r²SCAN run on tetragonal LaMgB₁₂ [P4/mmm, No. 123] finished: shear modulus of elasticity = 60.6 GPa, tensile modulus = 162 GPa, Poisson ratio = 0.34, density = 3.46 g/cm^3, modulus of hydrostatic compression = 167 GPa, elastic anisotropy index Aᵁ = 15
r²SCAN run on tetragonal La₄Cu₂O [I4/mmm, No. 139] finished: shear modulus of elasticity = 22.5 GPa, tensile modulus = 60.3 GPa, Poisson ratio = 0.34, density = 6.49 g/cm^3, modulus of hydrostatic compression = 63.0 GPa, elastic anisotropy index Aᵁ = 0.33
r²SCAN run on tetragonal Zr₈Zn [I4/mmm, No. 139] finished: shear modulus of elasticity = 31.4 GPa, tensile modulus = 84.4 GPa, Poisson ratio = 0.35, density = 6.61 g/cm^3, modulus of hydrostatic compression = 90.5 GPa, elastic anisotropy index Aᵁ = 1.4
r²SCAN run on orthorhombic FeCo₃ [Imma, No. 74] finished: shear modulus of elasticity = 111 GPa, tensile modulus = 281 GPa, Poisson ratio = 0.27, density = 8.64 g/cm^3, modulus of hydrostatic compression = 203 GPa, elastic anisotropy index Aᵁ = 0.86
r²SCAN run on tetragonal NaEuCr₂O₈ [I-4m2, No. 119] finished: shear modulus of elasticity = 28.7 GPa, tensile modulus = 75.9 GPa, Poisson ratio = 0.32, density = 4.13 g/cm^3, modulus of hydrostatic compression = 69.9 GPa, elastic anisotropy index Aᵁ = 4.5
r²SCAN run on tetragonal ZrTi₄In₃ [P4/mmm, No. 123] finished: shear modulus of elasticity = 44.7 GPa, tensile modulus = 116 GPa, Poisson ratio = 0.30, density = 6.63 g/cm^3, modulus of hydrostatic compression = 96.6 GPa, elastic anisotropy index Aᵁ = 3.0
r²SCAN run on hexagonal YMnCo₃B [P6/mmm, No. 191] finished: shear modulus of elasticity = 44.7 GPa, tensile modulus = 121 GPa, Poisson ratio = 0.35, density = 7.09 g/cm^3, modulus of hydrostatic compression = 133 GPa, elastic anisotropy index Aᵁ = 3.8
r²SCAN run on orthorhombic CaCr₆Ge₆ [Amm2, No. 38] finished: shear modulus of elasticity = 77.7 GPa, tensile modulus = 179 GPa, Poisson ratio = 0.15, density = 6.28 g/cm^3, modulus of hydrostatic compression = 82.2 GPa, elastic anisotropy index Aᵁ = 0.20
r2SCAN+rVV10 run on tetragonal Ba₄NTe₂ [I4/mmm, No. 139] finished: shear modulus of elasticity = 12.6 GPa, tensile modulus = 33.7 GPa, Poisson ratio = 0.34, density = 5.34 g/cm^3, modulus of hydrostatic compression = 34.7 GPa, elastic anisotropy index Aᵁ = 2.9
r²SCAN run on orthorhombic NbRhIrPt [Pmmm, No. 47] finished: shear modulus of elasticity = 159 GPa, tensile modulus = 405 GPa, Poisson ratio = 0.27, density = 16.2 g/cm^3, modulus of hydrostatic compression = 297 GPa, elastic anisotropy index Aᵁ = 0.22
r²SCAN run on orthorhombic ordered ZnIn₀.₅Ga₂.₅ [Immm, No. 71] finished: shear modulus of elasticity = 11.4 GPa, tensile modulus = 32.1 GPa, Poisson ratio = 0.40, density = 6.66 g/cm^3, modulus of hydrostatic compression = 54.8 GPa, elastic anisotropy index Aᵁ = 0.68
r²SCAN run on tetragonal ZrPt₆Zn [P4/mmm, No. 123] finished: shear modulus of elasticity = 88.0 GPa, tensile modulus = 235 GPa, Poisson ratio = 0.33, density = 17.8 g/cm^3, modulus of hydrostatic compression = 236 GPa, elastic anisotropy index Aᵁ = 0.31